Calculated properties

We ran hybrid DFT (HSE06) on interstitial oxygen in alpha-PbO2-type GeO2 (remark: further charges may be stable) and found that its ε(0/+) − Ev is 1.37 eV and its donor ionization energy (0/+) is 2.61 eV.
When a nitrogen dopant on an oxygen site in 3R-LaCuO2 (under the most favorable growth conditions for the defect) is calculated with r²SCAN with HSE06 band edges, the charge-state 0 formation energy (EF at the VB maximum) is 3.94 eV and the charge-state -1 formation energy (EF at the VB maximum) is 5.64 eV.
When the (10-12) surface of trigonal Ca2MgO3 in P-3m1, #164 (top layer Ca2MgO3, then Ca2MgO3, from the bulk band edges) is calculated with hybrid DFT (HSE06), the EA is -0.59 eV.
When the (101) surface of tetragonal SrAg2Sn2 in I4/mmm, #139 (top layer Ag, then Sn) is calculated with DFT (r2SCAN), the WF is 4.65 eV.
When the hydrogen interstitial in triclinic Au(SeO3)Cl in P-1, #2 is calculated with r²SCAN+rVV10 with HSE06 band edges, the ε(0/+) − Ev is 1.90 eV and the donor ionization energy (0/+) is 0.85 eV.
When the (110) surface of cubic Sr4Bi3 in I-43d, #220 (top layer Bi, then Sr) is calculated with r²SCAN+rVV10, the WF is 4.15 eV.
We ran r²SCAN+U on the random-alloy phase of Ta2V0.75Mg0.25O6 in P42/mnm, #136 and found that its alloy formation energy relative to the end members is 0.2 meV atom⁻¹, its enthalpic interaction parameter is 0.008 eV per shared site, its density is 8.02 g cm⁻³ and its volume in excess of the Vegard's law prediction is 0.0 %.
When the (001) surface of monoclinic PbTi3O7 in P21/m, #11 (top layer O, then O and Ti, from the bulk band edges) is calculated with hybrid DFT (HSE06), the ionisation energy is 5.76 eV.
We ran r²SCAN+rVV10 with HSE06 band edges on a nitrogen dopant on a sulfur site in monoclinic Hf2TiS6 in C2/m, #12 (4i site at (0.03, 0, 0.29), under the growth conditions most favorable for the defect) and found that its charge-state 0 formation energy (EF at the VB maximum) is 1.80 eV and its charge-state -1 formation energy (EF at the VB maximum) is 1.80 eV.
When a complex of a sulfur dopant on a carbon site and a phosphorus dopant on a carbon site in 4H-SiC is calculated with hybrid DFT (HSE06), the pair binding energy (positive if bound) for P(C)⁺ + S(C)²⁺ → (P(C)–S(C))³⁺ is -0.92 eV, the pair binding energy (positive if bound) for P(C)⁺ + S(C)⁺ → (P(C)–S(C))²⁺ is -0.51 eV, the pair binding energy (positive if bound) for P(C)⁺ + S(C)⁰ → (P(C)–S(C))⁺ is -0.13 eV and the pair binding energy (positive if bound) for P(C)⁺ + S(C)⁰ + e⁻ → (P(C)–S(C))⁰ is -0.05 eV.
When orthorhombic ScRhSi in Pnma, #62 is calculated with DFT (r2SCAN), the NN Rh–Si separation is 2.43 Å and the NN Sc–Si separation is 2.81 Å.
When a neutral rhodium vacancy defect in tetragonal Sc2TiRh5B2 in P4/mbm, #127 (Wyckoff 2c, x = 0, y = 0.5, z = 0.5, rhodium-rich) is calculated with DFT (r2SCAN), the ΔEf without atomic relaxation is 2.91 eV and the ΔM_net is 0.0 μ_B.